Formula, Space group, System, Method, Remark, Result
TiB2, P6/mmm, germanium diffusing interstitially, r²SCAN, not checked against measurements; may not be converged with the cell's size, "formation energy of the highest transition state for Ge migration, referenced to bulk Ge 13.55 eV"
WSi2, I4/mmm, vanadium diffusing interstitially, RPBE on r2SCAN geometries, not checked against measurements; may not be converged with the cell's size, "formation energy of the highest transition state for V migration, referenced to bulk V 7.15 eV"
W, Pm-3n, lithium diffusing interstitially, r²SCAN, not checked against measurements, "formation energy of the highest transition state for Li migration, referenced to bulk Li 5.68 eV"
HfB2, P6/mmm, Na migration by the interstitial mechanism, PBEsol on r2SCAN geometries, not checked against measurements; may not be converged with the cell's size, "formation energy of the highest transition state for Na migration, referenced to bulk Na 13.30 eV"